C$_{3}$MoNbTa$_{2}$ (R3m, rhombohedral) / HSE06 / density of states within about 0.2 eV of the Fermi level 0.359 states/eV per atom
FeIn$_{2}$RuSc$_{2}$ (Amm2, orthorhombic), +2.4% uniaxial strain along [100] / N12-SX / calculated smallest direct gap 0.882 eV
zinc blende BeSe (F-43m, cubic), +3% shear strain between [001] and [110] / LDA / calculated smallest direct gap 3.893 eV [experiment: unstrained BeSe (zincblende, F-43m): smallest direct gap = 5.5 eV (direct gap at zone centre)]
CHf$_{2}$N$_{3}$Nb$_{2}$ (P4mm, tetragonal) / HSE06 / volume 11 Å³ per atom